DFT results

1. CsRbAgInBr6 (space group F-43m), Ca-on-Ag substitution (CaAg), 1/4 substitution: DFT-LDA calculated widest gap near the Fermi level 0.413 eV, calculated gap between filled and empty levels 0.000 eV
2. Fe (space group Fm-3m), (111) face, film 5.9 angstroms in thickness: DFT (PBEsol) (remark: doubtful) surface energy 3.1 J/m² [lab value: Fe (phase not stated): mean surface energy = 1.95 J/m² (crystal-vapour)]
3. Pt4S2SbSe5 (space group Cm), short dopant–dopant distance: vdW-DF (remark: doubtful: it includes the strain energy of another functional's geometry) interaction energy of the pair (negative for attraction) -0.279 eV
4. ordered Al0.5In0.5B2N3 (space group Cm): PET-MAD-S 1.6 (machine-learned potential) shear modulus (Hill average) 108.9 GPa, Young's modulus (Hill average) 262.4 GPa, highest zone-centre vibration of the computed cell 1472 cm⁻¹